[r2SCAN] Cu4NiSi2S7 in P1, gallium-for-silicon substitution (GaSi), 1 in 4: mean density of states in a window of roughly ±0.4 eV centred on EF = 0.366 states/eV per atom, spin polarization near EF = -10.41 %, total spin magnetic moment of the cell = 3.72 μB, max. atomic spin moment ms = 1.147 μB
[HSEsol] YNi4As2 in P42/mnm, neutral nickel on the arsenic site (NiAs), 28-atom cell: mean density of states in a window of roughly ±0.4 eV centred on EF = 0.499 states/eV per atom
[LDA] NbFeNiGa in I-4m2: mean density of states in a window of roughly ±0.4 eV centred on EF = 0.716 states/eV per atom
[PBEsol] NiAlSn in F-43m, neutral Ni vacancy, 24-atom cell: mean density of states in a window of roughly ±0.4 eV centred on EF = 0.348 states/eV per atom
[PBEsol] V6FeIr in Pm-3, aluminum-for-iron substitution (Al(Fe)), 1 in 4: mean density of states in a window of roughly ±0.4 eV centred on EF = 0.874 states/eV per atom
[HSE06] La2Au4GaGe3 in P-4m2, thallium-for-gallium substitution (TlGa), 1 in 4: mean density of states in a window of roughly ±0.4 eV centred on EF = 0.298 states/eV per atom
[MN15-L] LaZnSi in P63/mmc: mean density of states in a window of roughly ±0.4 eV centred on EF = 0.595 states/eV per atom
[optPBE-vdW] 6R-TaSe2 in R3m: mean density of states in a window of roughly ±0.4 eV centred on EF = 0.562 states/eV per atom